Calculated properties

amorphous In-Ga oxide (In:Ga = 1:5), In atom (bonded to 6 O; 3.60 Å from the defect) at an O vacancy (charge +2; the missing O was bonded to 1 In and 2 Ga; nearest metals Ga at 2.1 Å, In at 2.3 Å, Ga at 3.1 Å, Ga at 3.5 Å and In at 3.6 Å); HSE06 on r2SCAN geometries (remark: such values missed their lab check, which had only other elements; a learned potential made the glass); ¹¹⁵In NQCC (C_Q) 254 MHz
gas-phase protonolysis Co(acac)2 + CH3OH → Co(CH3O)(acac) + Hacac, Hacac: acetylacetone (enol), acac: acetylacetonate; ωB97X-D3(BJ); Δ_rS(298 K, 1 bar) 44.2 J/(mol K); zero-point energy correction to the reaction enthalpy -0.4 kJ/mol
SiC (P63mc), C-site P at the Si core of the vacancy-type Frank partial dislocation, 4H polytype, Burgers vector 1/4[0001], line along ⟨11-20⟩, fault plane (0001), lowest core structure found, one defect per 12.3 Å of line; r2SCAN meta-GGA (remark: this method missed its lab check in Si); defect–dislocation binding energy for q = +1, positive for attraction 2.18 eV
RhSi (rhodium silicide) (Pnma), vacancy-mediated migration of Pt, on Rh's site, paired with a vacancy of Rh, axes b < a < c; optB86b-vdW on r2SCAN geometries (remark: not checked against measurements; activation energies built on it missed their lab check); energy barrier for migration parallel to [010] 2.85 eV; upper bound on the migration barrier within the (001) plane 2.91 eV; upper bound on the 3D migration barrier 3.25 eV; highest saddle-point energy for solute jumps, relative to the most stable solute–vacancy pair 2.85 eV
SiI2 adsorbed on Mo/Si-terminated tetragonal MoSi2(110); rev-vdW-DF2 (remark: this method missed its lab check; some starts fell apart, so it may be short-lived); adsorption energy ΔE_ads (exothermic negative) -3.38 eV; formation energy referenced to gas-phase HI, SiH4 and H2 -3.47 eV
monoclinic HfO2 (P21/c), Mg on Hf's site next to Nb on Hf's site, charge -1, atom: Nb with 7 O at 1.87 to 2.27 Å, part of the defect; HSE06 ΔSCF on r2SCAN geometries (remark: such values missed their lab check, which had only other elements); Nb 3d binding energy minus that of niobium substituting for hafnium in charge state +1 -0.62 eV
Si, K substitutional, neutral, 1 unpaired electron, K relaxed off the site; r2SCAN + T-matrix and Boltzmann transport (remark: this method missed its lab check; leaves out scattering by the defect's spin or reorientation; rough, as it's largely extrapolated to long waves; rough, as an atom is too loosely held to be harmonic); lattice thermal conductivity at 300 K for a defect concentration of 1 × 10²¹ cm⁻³ 17.2 W/mK
amorphous oxide of In and Zn in the atomic ratio 2:1, O atom (bonded to 3 In and 1 Zn; 3.34 Å from the defect) at an O vacancy holding two H (charge +2; as one H on metal and a hydroxyl; the missing O was bonded to 4 In; nearest metals In at 2.1 Å, In at 2.3 Å, In at 2.3 Å, In at 2.7 Å and Zn at 3.7 Å); r2SCAN meta-GGA (remark: such values missed their lab check; a learned potential made the glass); C_Q (e²qQ/h) of ¹⁷O 3.30 MHz; EFG asymmetry parameter η 0.42
CuAu-type In0.5Ga0.5As, Cr dopant on a Ga site, an ordered alloy, in its lowest form at each charge; DD-r2SCAN (remark: not checked against measurements); lowest principal value of the force dipole tensor at defect charge q = -1, Fermi level at the top of the valence band (positive when it dilates the crystal) -1.2 eV; middle of the three eigenvalues of the elastic dipole P, charge state q = -1, Fermi level pinned at the VBM, P > 0 for expansion 2.1 eV; largest principal value of the elastic dipole tensor in charge state -1 with the Fermi level at the VBM (positive for lattice expansion) 2.1 eV
Si0.5Ge0.5(100)-(2×1):F (one F per dimer atom), etch step (*Ge)2(*GeF)SiF + F2(g) → (*Ge)(*GeF)SiF2 + *GeF (F2 breaking the Si-Ge back bond), at the Si that starts bonded to F at 1.59, Ge at 2.38, Ge at 2.38 and Ge at 2.46 Å, whose 2.38 Å bond breaks, 1.22 nm² cell; r2SCAN+rVV10 (remark: not checked against measurements; one random arrangement of the alloy); product energy minus the sum of the isolated reactant energies -6.65 eV
the aqueous cleavage of the Si-C bond of SiF3-CH2F (a cluster model of a low-k film, as made or after a plasma) by water, 3 further explicit waters, in pure water, an alternative to the lowest path found, associative path; ωB97M-V/C-PCM//B3LYP-D4 (remark: this method missed its lab check; rough, as a constrained structure stands in for a saddle); ΔG‡(25 °C, largest rise from reactants or any earlier minimum) 144.4 kJ/mol
diffusion of the pair of substitutional S and a vacancy on Si sites along the (101) twin boundary in MnP-type NiSi; RPBE (remark: not checked against measurements); segregation energy relative to the same defect in bulk NiSi (negative = favourable) -0.13 eV
GeSe2 in the amorphous state, one Xe atom, at one cell's lowest site, centred 3.56 Å from the nearest atom of the undisturbed glass, closest contact Xe to Se 3.78 Å, at rest; r2SCAN+rVV10 (remark: a learned potential made the glass); Bader charge on Xe 0.00 e; max. atomic displ. (host atoms) 0.28 angstrom; glass strain energy 0.06 eV
amorphous indium gallium zinc oxide with an atomic ratio of In:Ga:Zn = 2:1:3, O atom (bonded to 2 Ga and 1 Zn; 3.30 Å from the defect) at interstitial H (charge +1; as a hydroxyl; nearest metals Zn at 2.6 Å, Ga at 2.8 Å, In at 2.8 Å, In at 2.8 Å and Ga at 2.9 Å); r2SCAN meta-GGA (remark: not checked against measurements; a learned potential made the glass; includes a lasting rearrangement of the glass; without the cell's charged background, about 0.2 eV higher per unit of positive charge; with the core hole its sign may differ); initial-state O 1s core-level binding energy shift relative to the O average in the defect-free film -0.45 eV; defect-induced initial-state shift in the O 1s binding energy of the same atom -0.18 eV
(Al, F) co-substituted perovskite SrZrO3 (1 Al on Zr sites and 1 F on O sites per 8 formula units), lowest arrangement found, stress-free, space group P1, pseudocubic axes a ≤ b ≤ c, single domain at 0 K and fixed strain; DFT (PBEsol) (remark: the same calculation in r2SCAN+rVV10 missed its lab check; the cell is polar, so this may be a frozen ferroelectric's response); average static dielectric constant 35.2; static dielectric constant ε_0 in the a direction 33.3; total (electronic + ionic) dielectric constant along b 32.6; c-axis static dielectric constant 39.8
a-SiO2 with 4.1 surface OH sites per nm², band of the Si-O stretch of OH bonded to Si (mixed with the Si-O stretch of O bonded to Hf and Si; the higher in wavenumber of 2 such; one mode per cell) at the reacting site after the step O-H* + O-HfBr3* → (O)2HfBr2* + HBr (earlier: HfBr4 binds at O-H and loses Br as HBr), 1.5 nm² cell; r2SCAN+rVV10 (remark: not checked against measurements; one small patch, and a learned potential made the glass; the product may have lower forms); IR intensity per cell with the field normal to the surface 42 km/mol
a shorted capacitor of polar (Pca21) HfO2 (001) between Ti-ended TiN(111) electrodes, 8 cation planes thick, rock-salt TiN strained to fit the film, abrupt single-domain model, polarization counted from cubic fluorite, with 1/2 O added for each outermost cation at its top interface, polarized toward the top interface; HSE06 band edges on the r2SCAN+rVV10 line-up (remark: this method missed its lab check); n-type Schottky barrier with polarisation pointing away from the interface 1.51 eV; electron Schottky barrier height with polarization pointing toward the interface 1.29 eV; hole barrier Φ_h at the interface with negative bound polarization charge 4.62 eV; hole injection barrier at the electrode to which the polarization points 4.83 eV
amorphous oxide of In and Ga in the atomic ratio 1:2, O atom (bonded to 1 In and 2 Ga at 1.83 to 2.17 Å), defect-free, quenched sample 7; r2SCAN with semicore states (remark: such values missed their lab check; a learned potential made the glass; the sign means little, as η is near 1); C_Q (e²qQ/h) of ¹⁷O 4.99 MHz
the reaction CoCl2* → CoCl* + Cl* on Si-terminated CoSi2(111) precovered with 10.8 H per nm², 1.12 nm² cell; rev-vdW-DF2; d(Co–Cl) at the transition state for the bond being cleaved 2.83 angstrom; absolute value of the transition-state imaginary frequency, frozen slab 99 cm⁻¹; net adsorbate charge at the transition state from Bader analysis -1.13 e; ZPE correction to the forward barrier -0.01 eV
reaction HfCp2(NH)Cl2* → HfCp2Cl2* + NH* on Hf/N-terminated HfN(100); RPBE//rev-vdW-DF2 (remark: only an estimate, as no saddle converged); E_TS − E_IS, with the adsorbed reactant as initial state 2.49 eV
wurtzite ZnO with Ca on 8.33% of the cation sites, (0001) film at 0% biaxial strain, one quasi-random Zn44Ca4O48 cell, lowest unconstrained path found for polarization reversal in 48 formula units; r2SCAN+rVV10; volume per cation at the transition state 24.49 Å³; transition-state c/a ratio 1.615; calculated E_g (at the transition state) 1.45 eV
freestanding (-201)-oriented film of θ-phase Al2O3 (C2/m, 6 cation layers thick), indexed on a 11.8 × 2.9 × 5.6 Å cell, 2×1 cell, with 2 HF taken up on each face per 41 Å² cell; r2SCAN+rVV10 (remark: not checked against measurements); cation layer 1 effective coordination number (layers numbered from the surface, mean of top and bottom) 5.3; cation layer 2 effective coordination number (layers numbered from the surface, mean of top and bottom) 4.8; cation layer 3 effective coordination number (layers numbered from the surface, mean of top and bottom) 4.9
CH2CH2I on CH2CHCHCH2/Ru(0001) at a precoverage of 2.0 CH2CHCHCH2/nm², 1.02 nm² cell; RPBE//rev-vdW-DF2 (remark: the same calculation in rev-vdW-DF2 missed its lab check on clean surfaces; an adsorbed state may be short-lived); formation energy referenced to gas-phase CH4, HI and H2 2.23 eV
vacancy-compensated Y-doped Pca2₁ HfO2, Y on 12.5% of cation sites and vacancies on 3.12% of O sites, (111) film at -2% biaxial strain, one quasi-random Hf28Y4O62 cell, uniform polarization reversal with oxygen crossing the cation planes, through Pbcm; DFT (PBEsol) (remark: not checked against measurements); switching barrier E_b 174.2 meV per formula unit; E_reversed − E_initial (dopants fixed in place) 22.0 meV per formula unit; P_s along c (ΔP/2) 75.0 μC cm⁻²